Computed values

| crystal | symmetry | system | method | total magnetisation (charge state -1) [μB] | total magnetisation (charge state -3) [μB] |
|---|---|---|---|---|---|
| HfO2 | Pca21 | F on O's site next to Sr on Hf's site | DFT-HSE06 | 0 | 0 |